Crystal & System & Method & Remark & Result \\
\hline
amorphous InGaZnO_x (In/Ga/Zn molar ratio 4/1/1) & H on metal at an O vacancy holding one H (charge +1) & DFT-r2SCAN & such values missed their lab check, which had only other elements; a learned potential made the glass; some sites include a lasting rearrangement of the glass & magnitude of the ²H NQCC C_Q, 12-site average 0.043 MHz; lower end of the range of ²H C_Q magnitudes at 12 sites 0.015 MHz; ²H nuclear quadrupole coupling constant C_Q (absolute value, maximum over 12 sites) 0.077 MHz; ²H C_Q magnitude std. dev. (1σ, 12 sites) 0.020 MHz \\
a-InGaZnO₄ cooled at a rate of 270 × 10¹² K/s & H on metal at an O vacancy holding two H (charge +2) & LAK on r2SCAN geometries & such values missed their lab check, which had only other elements; a learned potential made the glass; some sites include a lasting rearrangement of the glass & magnitude of the ²H NQCC C_Q, 8-site average 0.074 MHz; lower end of the range of ²H C_Q magnitudes at 8 sites 0.054 MHz; ²H nuclear quadrupole coupling constant C_Q (absolute value, maximum over 8 sites) 0.090 MHz; ²H C_Q magnitude std. dev. (1σ, 8 sites) 0.012 MHz \\
amorphous Ga-Zn oxide (Ga:Zn = 1:2) & H on metal at an O vacancy holding one H (charge +1) & LAK on r2SCAN geometries & such values missed their lab check, which had only other elements; a learned potential made the glass; some sites include a lasting rearrangement of the glass & magnitude of the ²H NQCC C_Q, 5-site average 0.072 MHz; lower end of the range of ²H C_Q magnitudes at 5 sites 0.058 MHz; ²H nuclear quadrupole coupling constant C_Q (absolute value, maximum over 5 sites) 0.087 MHz; ²H C_Q magnitude std. dev. (1σ, 5 sites) 0.013 MHz \\
amorphous oxide of In and Ga in the atomic ratio 1:1 & hydroxyl's H at interstitial H (charge +1) & DFT-r2SCAN & such values missed their lab check, which had only other elements; a learned potential made the glass; some sites include a lasting rearrangement of the glass & size of the quadrupole coupling C_Q of ²H (mean over the 3 sites where its O is bonded to 3 In) 0.252 MHz; unsigned quadrupolar coupling C_Q of the ²H nucleus, average of the 4 sites where its oxygen atom has bonds to 1 In and 1 Ga 0.185 MHz \\
amorphous In-Ga-Zn oxide (In:Ga:Zn = 2:1:1) & hydroxyl's H at interstitial H (charge +1) & HSE06 on r2SCAN geometries & such values missed their lab check, which had only other elements; a learned potential made the glass; some sites aren't minima in HSE06; some sites include a lasting rearrangement of the glass & magnitude of the ²H NQCC C_Q, 27-site average 0.229 MHz; lower end of the range of ²H C_Q magnitudes at 27 sites 0.142 MHz; ²H nuclear quadrupole coupling constant C_Q (absolute value, maximum over 27 sites) 0.301 MHz; ²H C_Q magnitude std. dev. (1σ, 27 sites) 0.051 MHz; unsigned quadrupolar coupling C_Q of the ²H nucleus, average of the 6 sites where its oxygen atom has bonds to 2 In and 1 Zn 0.233 MHz; size of the quadrupole coupling C_Q of ²H (mean over the 7 sites where its O is bonded to 3 In) 0.261 MHz \\
amorphous oxide of Ga and Zn in the atomic ratio 2:1 & H on metal at an O vacancy holding one H (charge -1; with two electrons trapped on metals) & DFT-r2SCAN & such values missed their lab check, which had only other elements; a learned potential made the glass; some sites include a lasting rearrangement of the glass; most sites are probably less stable than at charge +1 & magnitude of the ²H NQCC C_Q, 6-site average 0.068 MHz; lower end of the range of ²H C_Q magnitudes at 6 sites 0.049 MHz; ²H nuclear quadrupole coupling constant C_Q (absolute value, maximum over 6 sites) 0.091 MHz; ²H C_Q magnitude std. dev. (1σ, 6 sites) 0.016 MHz \\
amorphous InGaZnO_x (In/Ga/Zn molar ratio 1/2/1) & hydroxyl's H at interstitial H (charge +1) & HSE06 on r2SCAN geometries & such values missed their lab check, which had only other elements; a learned potential made the glass; some sites include a lasting rearrangement of the glass & magnitude of the ²H NQCC C_Q, 15-site average 0.256 MHz; lower end of the range of ²H C_Q magnitudes at 15 sites 0.183 MHz; ²H nuclear quadrupole coupling constant C_Q (absolute value, maximum over 15 sites) 0.311 MHz; ²H C_Q magnitude std. dev. (1σ, 15 sites) 0.037 MHz \\
amorphous InGaZnO_x (In/Ga/Zn molar ratio 2/3/1) & hydroxyl's H at interstitial H (charge -1; with two electrons trapped on metals) & LAK on r2SCAN geometries & such values missed their lab check, which had only other elements; a learned potential made the glass; some sites may ionize in a larger cell; some sites include a lasting rearrangement of the glass; most sites are probably less stable than at charge +1 & magnitude of the ²H NQCC C_Q, 8-site average 0.212 MHz; lower end of the range of ²H C_Q magnitudes at 8 sites 0.177 MHz; ²H nuclear quadrupole coupling constant C_Q (absolute value, maximum over 8 sites) 0.278 MHz; ²H C_Q magnitude std. dev. (1σ, 8 sites) 0.031 MHz \\
amorphous InGaZnO_x (In/Ga/Zn molar ratio 3/1/2) & H on metal at an O vacancy holding one H (charge +1) & HSE06 on r2SCAN geometries & such values missed their lab check, which had only other elements; a learned potential made the glass; some sites aren't minima in HSE06; some sites include a lasting rearrangement of the glass & size of the quadrupole coupling C_Q of ²H (mean over the 7 sites where it's bonded to 1 In and 1 Zn) 0.051 MHz \\
amorphous oxide of In and Zn in the atomic ratio 1:1 & H on metal at an O vacancy holding one H (charge -1; with two electrons trapped on metals) & LAK on r2SCAN geometries & such values missed their lab check, which had only other elements; a learned potential made the glass; most sites may ionize in a larger cell; some sites aren't minima in HSE06; most sites are probably less stable than at charge +1 & magnitude of the ²H NQCC C_Q, 5-site average 0.058 MHz; lower end of the range of ²H C_Q magnitudes at 5 sites 0.041 MHz; ²H nuclear quadrupole coupling constant C_Q (absolute value, maximum over 5 sites) 0.076 MHz; ²H C_Q magnitude std. dev. (1σ, 5 sites) 0.016 MHz \\
amorphous In-Ga-Zn oxide (In:Ga:Zn = 1:1:2) & H on metal at an O vacancy holding one H (charge +1) & DFT-r2SCAN & such values missed their lab check, which had only other elements; a learned potential made the glass; some sites include a lasting rearrangement of the glass & magnitude of the ²H NQCC C_Q, 17-site average 0.054 MHz; lower end of the range of ²H C_Q magnitudes at 17 sites 0.034 MHz; ²H nuclear quadrupole coupling constant C_Q (absolute value, maximum over 17 sites) 0.083 MHz; ²H C_Q magnitude std. dev. (1σ, 17 sites) 0.015 MHz \\
amorphous Ga₂O₃ & hydroxyl's H at an O vacancy holding two H (charge +2) & DFT-r2SCAN & such values missed their lab check, which had only other elements; a learned potential made the glass & magnitude of the ²H NQCC C_Q, 4-site average 0.207 MHz; lower end of the range of ²H C_Q magnitudes at 4 sites 0.157 MHz; ²H nuclear quadrupole coupling constant C_Q (absolute value, maximum over 4 sites) 0.248 MHz; ²H C_Q magnitude std. dev. (1σ, 4 sites) 0.040 MHz \\
amorphous In-Ga-Zn oxide (In:Ga:Zn = 2:1:3) & H on metal at an O vacancy holding one H (charge +1) & LAK on r2SCAN geometries & such values missed their lab check, which had only other elements; a learned potential made the glass & magnitude of the ²H NQCC C_Q, 6-site average 0.054 MHz; lower end of the range of ²H C_Q magnitudes at 6 sites 0.037 MHz; ²H nuclear quadrupole coupling constant C_Q (absolute value, maximum over 6 sites) 0.068 MHz; ²H C_Q magnitude std. dev. (1σ, 6 sites) 0.013 MHz \\
amorphous InGaZnO_x (In/Ga/Zn molar ratio 5/1/3) & H on metal at an O vacancy holding one H (charge +1) & DFT-r2SCAN & such values missed their lab check, which had only other elements; a learned potential made the glass; some sites aren't minima in HSE06; some sites include a lasting rearrangement of the glass & magnitude of the ²H NQCC C_Q, 12-site average 0.053 MHz; lower end of the range of ²H C_Q magnitudes at 12 sites 0.038 MHz; ²H nuclear quadrupole coupling constant C_Q (absolute value, maximum over 12 sites) 0.066 MHz; ²H C_Q magnitude std. dev. (1σ, 12 sites) 0.009 MHz \\
amorphous oxide of In and Zn in the atomic ratio 1:2 & H on metal at an O vacancy holding one H (charge -1; with two electrons trapped on metals) & HSE06 on r2SCAN geometries & such values missed their lab check, which had only other elements; a learned potential made the glass; most sites may ionize in a larger cell; most sites are probably less stable than at charge +1 & magnitude of the ²H NQCC C_Q, 4-site average 0.050 MHz; lower end of the range of ²H C_Q magnitudes at 4 sites 0.039 MHz; ²H nuclear quadrupole coupling constant C_Q (absolute value, maximum over 4 sites) 0.061 MHz; ²H C_Q magnitude std. dev. (1σ, 4 sites) 0.011 MHz \\
amorphous In-Ga-Zn oxide (In:Ga:Zn = 3:1:1) & hydroxyl's H at an O vacancy holding two H (charge +2) & LAK on r2SCAN geometries & such values missed their lab check, which had only other elements; a learned potential made the glass & magnitude of the ²H NQCC C_Q, 4-site average 0.237 MHz; lower end of the range of ²H C_Q magnitudes at 4 sites 0.202 MHz; ²H nuclear quadrupole coupling constant C_Q (absolute value, maximum over 4 sites) 0.276 MHz; ²H C_Q magnitude std. dev. (1σ, 4 sites) 0.037 MHz \\